Calculated properties

Within PBEsol, the band of the bend of OH bonded to Si (the higher in wavenumber of 2 such; 7 modes per cell) on α-quartz SiO2(0001) with 9.7 geminal silanols per nm² (lateral cell size 1.4 nm²) (remark: not checked against measurements) is found to have an infrared intensity (per cell, field normal to the surface) of 4.1 km/mol.
Within B3LYP-D4/C-PCM with no outer waters, the aqueous species NiF2(OH)(H2O)3⁻ (distorted octahedral, triplet) is found to have a O-H bond length of the most positive H of 0.971 Å, a zero-point energy of 231.1 kJ/mol and a coordination number of Ni of 6.
A C atom (in CH3; bonded to 3 H, and to Si of the surface; one of 3 alike) of reacted InMe3 (split into In (on N) and 3 × CH3 (on Si)) on bare (0001) β-Si3N4 (surface concentration Γ = 0.67 nm⁻²) was studied in r2SCAN on r2SCAN+rVV10 geometries (remark: the surface is metastable, as it has a lower form; other products may be lower), where its Bader charge of C (ground state) equals -0.70 e, its Bader charge of C (with the core hole, counting its charge) equals -1.41 e and its adsorbate's gain of Bader electrons with the core hole (which overstates the charge transfer) equals 0.28.
Within ωB97M-V//ωB97X-D3(BJ), the gas-phase ion-pair formation e⁻ + NbO(OMe)3 → Nb(OMe)3⁺ + O⁻ + e⁻ (remark: not checked against measurements) is found to have a thermochemical threshold energy at 0 K of 11.83 eV.
Within r2SCAN+rVV10, an unsupported 8-cation-layer (111) slab cleaved from ferroelectric o-HfO2 (Pca21) (Ps along c, 1 × (F⁻ adsorbed on the + face, F replacing O on the − face) per cell of area 45 Å²) (remark: not checked against measurements) is found to have a mean cation Bader charge in cation layer 1 (counted from the polarization's positive face) of 2.65 e, a mean cation Bader charge in cation layer 2 (counted from the polarization's positive face) of 2.66 e, a mean cation Bader charge in cation layer 3 (counted from the polarization's positive face) of 2.66 e, a mean cation Bader charge in cation layer 4 (counted from the polarization's positive face) of 2.66 e, a mean cation Bader charge in cation layer 5 (counted from the polarization's positive face) of 2.66 e and a mean cation Bader charge in cation layer 6 (counted from the polarization's positive face) of 2.66 e.
Within r2SCAN+rVV10, TiO2:Sn (rutile, 1 Sn_Ti in 8 f.u.) (epitaxial (110) film, -2% in-plane biaxial strain, C2/m symmetry) (remark: not checked against measurements) is found to have a mean bond length of Ti of 1.932 Å, a shortest bond of Ti of 1.850 Å, an effective coordination number of Ti of 5.8, a largest displacement of Ti from its ideal site of 0.15 Å, a mean bond length of Sn of 2.021 Å and a shortest bond of Sn of 1.988 Å.
Within r²SCAN, an O atom (bonded to 1 In, 2 Ga and 1 Zn; 2.38 Å from the defect) at an O vacancy holding one H (charge -1; as H on metal; the missing O was bonded to 2 In and 2 Ga; nearest metals Ga at 2.0 Å, In at 2.1 Å, In at 2.2 Å, Ga at 2.2 Å and In at 3.5 Å) in amorphous phase of In-Ga-Zn-O with 3:2:1 cation stoichiometry (remark: not checked against measurements; a learned potential made the glass; metals trap two of the electrons, and in HSE06 such forms are almost never as stable as charge +1; without the cell's charged background, about 0.2 eV higher per unit of positive charge; with the core hole its sign may differ) is found to have an initial-state O 1s binding-energy shift (relative to its element's mean in the defect-free film) of -0.18 eV and an initial-state O 1s binding-energy shift (relative to the same atom without the defect) of -0.33 eV.
gaseous LaCl2⁻ (singlet, anion of: lanthanum dichloride) was studied in ωB97X-D3(BJ), where its zero-point energy equals 0.039 eV.
Within r2SCAN ΔSCF, an O atom (neighbours Ga at 1.79 Å (which has 4 O), Zn at 1.98 Å (3 O), In at 2.11 Å (6 O); 3.61 Å from the defect) at an O vacancy holding one H (charge -1; as H on metal; the missing O was bonded to 1 In, 1 Ga and 2 Zn; nearest metals Ga at 2.0 Å, In at 2.1 Å, Zn at 2.3 Å, Zn at 2.4 Å and In at 3.6 Å) in amorphous InGaZnO4 (a-InGaZnO4) (remark: not checked against measurements; a learned potential made the glass; it may ionize in a larger cell; metals trap two of the electrons, and in HSE06 such forms are almost never as stable as charge +1; without the cell's charged background, about 0.2 eV higher per unit of positive charge) is found to have a core-level O 1s binding-energy shift (relative to its element's mean in the defect-free film) of -0.75 eV.
Within HSE06 on r2SCAN geometries (VASP), an interstitial hydrogen atom at a (110)-oriented antiphase boundary in gallium arsenide (GaAs) in F-43m, No. 216 (after lateral slip from the ideal stacking, q = +1, E − E_bulk, with E_bulk at its most stable bulk site) (remark: not checked against measurements) is found to have a site energy (0.0 Å from the fault's middle, beside 2 Ga) of -0.784 eV.
The 13 O atoms (those within 4 Å of the defect) at an O vacancy (charge +2; the missing O was bonded to 1 In and 2 Ga; nearest metals In at 1.8 Å, Ga at 2.1 Å, Ga at 2.9 Å, Zn at 3.2 Å and Ga at 3.3 Å) in amorphous phase of In-Ga-Zn-O with 1:2:1 cation stoichiometry was studied in r²SCAN (remark: not checked against measurements; a learned potential made the glass; without the cell's charged background, about 0.2 eV higher per unit of positive charge), where its mean initial-state O 1s binding-energy shift (relative to the same atoms without the defect) equals 0.27 eV.
Within rev-vdW-DF2, the CoSi2(110) slab with one Br atom substituted at the Co site 1.9 Å below its Co/Si-terminated surface (remark: metastable, as the impurity lies over 1 eV lower away from the site) is found to have a height of Br above the clean surface's top atoms of -1.33 Å, a displacement of Br from the lattice site of 0.60 Å, a distance from Br to the nearest Si of 2.65 Å, a Bader charge of Br of -0.61 e and a largest displacement of a host atom of 1.05 Å.
the gas-phase reaction CH2CHI → CH2CH + I was studied in ωB97M(2)//PBE0-D3(BJ), where its reaction enthalpy at 298 K equals 271.4 kJ/mol.
Within LAK on r2SCAN geometries, an O atom (neighbours In at 2.13 Å (which has 4 O), In at 2.13 Å (5 O), In at 2.30 Å (4 O), In at 2.45 Å (6 O); 2.48 Å from the defect) at an O vacancy (charge +1; the missing O was bonded to 3 In and 1 Zn; nearest metals In at 1.7 Å, Zn at 2.4 Å, In at 2.7 Å, In at 2.9 Å and In at 2.9 Å) in amorphous In-Zn-O with In:Zn = 5:1 (remark: a learned potential made the glass; it may ionize in a larger cell; this form is never the stable one in HSE06) is found to have a net s spin on the atom (in its PAW sphere) of 0.012 electrons and a net p spin on the atom (in its PAW sphere) of 0.054 electrons.
Within r2SCAN+rVV10, Cr interstitial within a freestanding 2H-MoSe2 monolayer (remark: the same atoms are lower as another defect; such values missed their lab check) is found to have a transition level above valence band (+2/+1) of -0.24 eV, a transition level below conduction band (+2/+1) of 1.81 eV, a transition level relative to the vacuum level (+2/+1) of -5.82 eV, a transition level above valence band (+1/0) of 0.63 eV, a transition level below conduction band (+1/0) of 0.94 eV and a transition level relative to the vacuum level (+1/0) of -4.95 eV.
Within DD-RSH-CAM, the point defect Sr_{Mo} in 2H-molybdenum disulfide in P63/mmc, No. 194 is found to have a distance from the Sr atom to its nearest neighbour, S (charge 0) of 2.63 Å, a displacement of the Sr atom from the lattice site (charge 0) of 0.33 Å, a distance from the Sr atom to its nearest neighbour, S (charge -1) of 2.67 Å, a displacement of the Sr atom from the lattice site (charge -1) of 0.02 Å, a distance from the Sr atom to its nearest neighbour, S (charge -2) of 2.66 Å and a displacement of the Sr atom from the lattice site (charge -2) of 0.02 Å.